compound & case & method & remark & core-level Cl 2p3/2 binding-energy shift (relative to Cl bonded to Hf in gaseous HfCl4) [eV] \\
\hline
α-cristobalite SiO$_{2}$(101) slab with single (Q3) silanols at a coverage of 4.9 nm⁻² & Cl atom (in Cl2Hf; bonded to Hf; one of 2 alike) of the adsorbed product of the step O-H* + O-HfCl3* → (O)2HfCl2* + HCl (earlier: HfCl4 binds at O-H and loses Cl as HCl), adsorbed at a surface density of 0.61 × 10¹⁴ per cm² & PBEsol ΔSCF on r2SCAN+rVV10 geometries & not checked against measurements; the product may have lower forms & -0.99 \\